r2SCAN shifted to the HSE06 gap gives Cs3IO5 (Cmcm) a refractive index in the long-wavelength limit of 1.73, an electronic dielectric constant of 2.99, an index of refraction n for 589 nm light of 1.76, an optical anisotropy Δn in the long-wavelength limit of 0.032, a refractive-index anisotropy at 589 nm of 0.036 and an Abbe number V_d of 42.

r2SCAN+rVV10 shifted to the HSE06 gap gives GaPSe4 (C2/c) a refractive index in the long-wavelength limit of 2.43, an electronic dielectric constant of 5.90, an index of refraction n for 589 nm light of 2.61, an optical anisotropy Δn in the long-wavelength limit of 0.306, a refractive-index anisotropy at 589 nm of 0.333 and a photon energy hν at the 1 per micron onset of direct absorption of 2.56 eV.